First-principles data

Crystal & Space group & System & Functional & Remark & Result \\
\hline
C54-titanium disilicide & - & As–vacancy pair moving on the Si sublattice, path: the lowest for long-range travel along one line & PBEsol & not checked against measurements & migration energy barrier 0.90 eV \\
theta-Al2O3 & C2/m & H migration by the interstitial mechanism, path: the lowest for long-range travel along one line, charge +1 & r2SCAN & not checked against measurements & migration energy barrier 0.31 eV; pressure derivative of the migration barrier, dE_m/dP -1.8 Å3; ∂E_m/∂ε_biax in the (001) plane, tensile strain positive 40 meV/%; change in migration barrier per unit tensile strain, uniaxial stress along [100] 20 meV/% \\
fcc iridium & Fm-3m & diffusion of interstitial He, path: the lowest for long-range travel & r2SCAN & - & migration energy barrier 0.16 eV \\
N3 Ta4 & I4/mmm & diffusion of interstitial Al, atomically ordered alloy & r2SCAN & not checked against measurements & migration energy in the (001) plane 2.83 eV; upper bound on the barrier to 3D long-range migration, E_m 4.06 eV; solution energy at the highest saddle point, relative to bulk Al 8.87 eV \\
copper dialuminide & I4/mcm & Li diffusion by exchange with a vacancy, Al-site substitutional–vacancy pair, vacancy also on the Al site & optB86b-vdW on r²SCAN geometries & not checked against measurements; an upper bound; activation energies built on it missed their lab check & migration energy in the (110) plane 0.97 eV; upper bound on the barrier to 3D long-range migration, E_m 1.33 eV; maximum saddle-point energy of the dopant-moving jumps, with the lowest dopant–vacancy pair as zero 0.63 eV \\
zinc-blende InP & F-43m & Na migration by the interstitial mechanism, path: the lowest for long-range travel, charge +1 & HSE06 & - & migration energy barrier 0.91 eV \\
scandium trialuminide & Pm-3m & Fe diffusion by exchange with a vacancy, Al-site substitutional–vacancy pair, vacancy also on the Al site & optB86b-vdW on r²SCAN geometries & not checked against measurements; activation energies built on it missed their lab check & 3D migration barrier 1.49 eV; maximum saddle-point energy of the dopant-moving jumps, with the lowest dopant–vacancy pair as zero 1.49 eV \\
titanium(III) nitride & Fm-3m & Si diffusion by exchange with a vacancy, N-site substitutional–vacancy pair, vacancy also on the N site & r2SCAN & not checked against measurements; activation energies built on it missed their lab check & 3D migration barrier 2.91 eV; maximum saddle-point energy of the dopant-moving jumps, with the lowest dopant–vacancy pair as zero 2.73 eV \\